First-principles data

| crystal | symmetry | theory | remark | result |
|---|---|---|---|---|
| BaAuSb | P-6m2 | r2SCAN+rVV10 | - | antimony 5p occupation number per atom 4.4; mean energy of the filled antimony 5p states measured from the Fermi level -2.82 eV |
| SrIrGeSi<sub>2</sub> | I4mm | r²SCAN | - | unscreened Drude ħω_p 4.12 eV; minimum unscreened ħω_p over polarizations 3.90 eV; lowest plasmon energy ħω_pl 16.16 eV; negative of the ratio of the real to the imaginary part of the permittivity at 633 nm 0.63; percentage of solar radiation absorbed by an opaque slab 40 %; fraction of daylight transmitted by a 10-nm-thick film 35 % |
| BaV<sub>2</sub>As<sub>2</sub> | I4/mmm | r²SCAN | metallic, and in good metals electrons carry most of the heat | bulk-to-shear modulus ratio 1.71; longitudinal acoustic velocity 4.34 km/s; shear-wave speed c<sub>s</sub> 2.49 km/s; mean sound velocity v<sub>m</sub> 2.76 km/s; Debye temperature (Θ<sub>D</sub>) 293 K; lower limit of lattice thermal conductivity 0.66 W/m-K |
| ZrNiGa<sub>2</sub> | Cmcm | r²SCAN | - | mean Bader charge on zirconium atoms 1.50 e; mean Bader charge on nickel atoms -0.83 e; mean Bader charge on gallium atoms -0.34 e |
| NH<sub>4</sub>Li(NH<sub>3</sub>)<sub>4</sub>PNH<sub>2</sub>S<sub>3</sub>·NH<sub>3</sub> | P-1 | r2SCAN+rVV10 | - | sulfur 3p occupation number per atom 4.7; occupied S 3p band center relative to the valence band maximum -1.42 eV |
| LaMgAuIn | F-43m | r²SCAN | - | elastic modulus c<sub>11</sub> 81.7 GPa; elastic modulus c<sub>12</sub> 55.3 GPa; elastic modulus c<sub>44</sub> 13.7 GPa |
| Zr<sub>4</sub>RhPd<sub>3</sub> | Pm | r²SCAN | - | mean Bader charge on zirconium atoms 1.59 e; mean Bader charge on rhodium atoms -1.74 e; mean Bader charge on palladium atoms -1.54 e |
| Cs<sub>4</sub>AuH<sub>3</sub> | Pmmm | HSE06 | - | calculated VBM–CBM gap 2.39 eV |
| popovite (Cu<sub>5</sub>O<sub>2</sub>(AsO<sub>4</sub>)<sub>2</sub>) | - | r²SCAN | - | elastic modulus c<sub>44</sub> 44.6 GPa; elastic modulus c<sub>55</sub> 59.8 GPa; elastic modulus c<sub>66</sub> 65.2 GPa; elastic modulus c<sub>14</sub> -1.6 GPa; elastic modulus c<sub>15</sub> -52.3 GPa; elastic modulus c<sub>16</sub> -17.2 GPa |
| C<sub>5</sub>H<sub>14</sub>Cl<sub>4</sub>N<sub>3</sub>Sb | P-1 | r2SCAN+rVV10 | - | shear modulus 3.9 GPa; Young's modulus 10.6 GPa; transverse contraction ratio 0.36; ρ<sub>calc</sub> 1.99 g/cm^3; inverse volume compressibility 12.0 GPa; Ranganathan–Ostoja-Starzewski anisotropy index 3.7 |
| Ba2LaAg5Se6 | C2/m | r2SCAN+rVV10 | - | silver 4d occupation number per atom 9.8; occupied Ag 4d band center relative to the valence band maximum -3.75 eV; barium 5p occupation number per atom 6.0; occupied Ba 5p band center relative to the valence band maximum -12.99 eV; lanthanum 5d occupation number per atom 1.9; lanthanum 4f occupation number per atom 0.2 |
| Mg<sub>14</sub>GaSb | Amm2 | r²SCAN | - | Ga 4s PDOS at E<sub>F</sub> (states/eV/Ga atom) 0.057; Ga 4p PDOS at E<sub>F</sub> (states/eV/Ga atom) 0.42; Sb 5s PDOS at E<sub>F</sub> (states/eV/Sb atom) 0.050; Sb 5p PDOS at E<sub>F</sub> (states/eV/Sb atom) 0.21 |